ZrFeSi (space group #62) / r2SCAN / shear modulus μ 97.7 GPa / elastic modulus 241 GPa
L12 ScRh₃ / PBE / shear modulus μ 85.5 GPa / elastic modulus 223 GPa
OsSbS (space group #14) / r2SCAN / shear modulus μ 108 GPa / elastic modulus 265 GPa
Ce₃Sn (space group #221) / r2SCAN / shear modulus μ 31 GPa / elastic modulus 73 GPa